Computed values

* Hg2TeO5 in Pna21: derived from HSE06, and from the study of doping limits (r2SCAN, against HSE06's band edges) energy span from the hole-doping limit to the electron-doping limit 1.29 eV
* SrMg2Sb2 in #164: derived from HSE06, and from the study of doping limits (r2SCAN+rVV10, against HSE06's band edges) energy span from the hole-doping limit to the electron-doping limit 2.13 eV
* chalcopyrite lithium aluminum telluride: derived from HSE06, and from the study of doping limits (r2SCAN, against HSE06's band edges) energy span from the hole-doping limit to the electron-doping limit 1.97 eV
* kesterite Cu2ZnSiTe4: derived from HSE06, and from the study of doping limits (r2SCAN+rVV10, against HSE06's band edges) energy span from the hole-doping limit to the electron-doping limit 0.54 eV
* Mg2ZnP2 in #156: derived from HSE06, and from the study of doping limits (r2SCAN, against HSE06's band edges) energy span from the hole-doping limit to the electron-doping limit 1.33 eV
* Nd2O2S in P-3m1: derived from HSE06, and from the study of doping limits (r2SCAN, against HSE06's band edges) energy span from the hole-doping limit to the electron-doping limit 4.08 eV
* Cu2CdSiTe3S in #8: derived from HSE06, and from the study of doping limits (r2SCAN+rVV10, against HSE06's band edges) energy span from the hole-doping limit to the electron-doping limit 0.70 eV
* MgB4 (magnesium tetraboride) in #62: derived from HSE06, and from the study of doping limits (r2SCAN, against HSE06's band edges) energy span from the hole-doping limit to the electron-doping limit 2.42 eV